Simulation summary

Q: What does PBEsol give for CuAlW2O8 (P-3m1)?
A: The static dielectric constant ε0 is 11.

Q: What does PBEsol give for Lu2TaNbN4O2 (Pm)?
A: The static dielectric constant ε0 is 26.

Task: estimate the PBEsol result for Al6N5P (R3).
Answer: static dielectric constant ε0 10

Q: What does PBEsol give for Mg6S5Se (C2/m)?
A: The static dielectric constant ε0 is 15.

Q: What does PBEsol give for KSrCO3F (P-6m2) (-1% biaxial strain in the (0001) plane)?
A: The static dielectric constant ε0 is 11.

Q: What does PBEsol give for Be3Zn3S4Te2 (P3m1)?
A: The static dielectric constant ε0 is 9.

Q: What does PBEsol give for Sr4CaS5 (I4/mmm)?
A: The static dielectric constant ε0 is 12.

Task: estimate the PBEsol result for SnSi3O8 (C2) (+4.5% biaxial strain in the (001) plane) (remark: doubtful: the cells may differ in a second way, such as a distortion that only some of them made, so their differences needn't come from the stated change).
Answer: static dielectric constant ε0 4